DFT results

When positive charge carriers (holes) in Bi2ClO4Pr [P4/mmm] is calculated with r2SCAN + SOC, the Seebeck coefficient at 900 K (doping 1e+18 per cm³) is 776 μV/K, the Seebeck coefficient at 900 K (doping 1e+19 per cm³) is 579 μV/K, the Seebeck coefficient at 900 K (doping 1e+20 per cm³) is 382 μV/K and the Seebeck coefficient at 900 K (doping 1e+21 per cm³) is 196 μV/K.
When HgK4P2 [R-3m] is calculated with r2SCAN and r2SCAN+rVV10, the static dielectric constant is 7.6.
We ran r2SCAN meta-GGA on AgO6TaTe [P-31c] and found that its electronic permittivity is 4.37, its ionic permittivity is 9.16, its refractive index is 2.09, its birefringence is 0.313, its reflectance below the gap is 0.124 and its electronic polarisability is 15.6 Å³ per formula unit.
When positive charge carriers (holes) in Cu3S4Sb [Pmn21] is calculated with r2SCAN + SOC (remark: The undoped crystal's own electrons and holes change the coefficient by 10 μV/K or more up to 10²⁰ per cm³ at 300 K, up to 10²⁰ at 600 K and up to 10²¹ at 900 K, and the second set's often at heavier doping and lower temperature too. Those values, of which some even have their sign reversed, hang on the gap, and on giving electrons and holes the same relaxation time. r2SCAN usually makes a gap too narrow. HSE06 gives these bands a gap of 0.49 eV), the highest power factor over relaxation time (300 K) is 8.9 ×10¹⁰ W/(m K² s), the highest power factor over relaxation time (600 K) is 25 ×10¹⁰ W/(m K² s) and the highest power factor over relaxation time (900 K) is 34 ×10¹⁰ W/(m K² s).
We ran r2SCAN meta-GGA on PtBe5 [F-43m] (at 600 K) and found that its frequency below which heat is carried in 100 nm grains (50%) is 122 cm-1 and its frequency below which heat is carried in 100 nm grains (90%) is 560 cm-1.
We ran r2SCAN+rVV10 on tetragonal BiOCl [P4/nmm] (at 600 K) and found that its median free path (heat carriers) is 5.8 nm, its median speed (heat carriers) is 1.9 km/s and its median lifetime (heat carriers) is 3.1 ps.
We ran r2SCAN+rVV10 and HSE06 on Ag2F3O [P-1] and found that its electronic permittivity is 4.32, its ionic permittivity is 3.59, its refractive index is 2.08, its birefringence is 0.599, its reflectance below the gap is 0.123 and its electronic polarisability is 10.3 Å³ per formula unit.
When hexagonal Cs2NaFeF6 [R-3m] (at 300 K) is calculated with r2SCAN+U, the cubic forces at classical thermal displacements percent of harmonic is 24, the four phonon percent of heat carrying phonons scattering is 13 and the tunnelling percent of conductivity is 21.